{"compound": "CoAuSi2(010)", "space_group": "Pmc21", "system": "12.0 Å thick film", "method": "DFT (PBE)", "E_vac − E_F [eV]": 4.35}
{"compound": "monoclinic ZrO2", "space_group": "P21/c", "system": "(001) surface, 5.2 Å film", "method": "HSE06@PBE", "E_vac − E_VBM [eV]": 8.33}